Formula	System	Method	Remark	Activation energy from the adsorbed reactant [eV]	Apparent activation barrier, referenced to the gas-phase reactant [eV]	Transition-state energy relative to that on the clean surface, both referenced to the gas phase [eV]
reaction Al(N(CH3)2)3* → Al(N(CH3)2)2* + N(CH3)2* on Al/Sc-terminated Al3Sc(111) precovered with 2.5 (Cp) per nm²	A = 2.03 nm²	rev-vdW-DF2	this method missed its lab check on clean surfaces' barriers; the surface itself rearranges	0.75	-0.25	1.29